Computed values

[r2SCAN] YNiAl3 (Pnma, #62): a-axis plasma energy = 2.9 eV, ω_p (E ∥ b) = 5.1 eV, c-axis plasma frequency = 2.4 eV
[r2SCAN] Tl2Au4S3 (Pmmn, #59): square root of the a-axis mean-square displacement of S at 298 K = 0.177 Å, root-mean-square displacement of sulfur atoms along b at 298 K = 0.144 Å, 298 K rms displacement ⟨u_c²⟩^(1/2) of sulfur atoms = 0.143 Å
[r2SCAN] Fr2CaH4 (I4/mmm, #139): 298 K rms displacement ⟨u_c²⟩^(1/2) of francium atoms = 0.155 Å, rms displacement of Fr perpendicular to c at 298 K = 0.156 Å, 298 K rms displacement ⟨u_c²⟩^(1/2) of calcium atoms = 0.133 Å, rms displacement of Ca perpendicular to c at 298 K = 0.120 Å, 298 K rms displacement ⟨u_c²⟩^(1/2) of hydrogen atoms = 0.202 Å, rms displacement of H perpendicular to c at 298 K = 0.203 Å
[r2SCAN+rVV10] C3H5KN2O5 (Pnnm, #58) (remark: without LO-TO splitting): maximum zone-center phonon frequency (no LO-TO splitting) = 3659 cm-1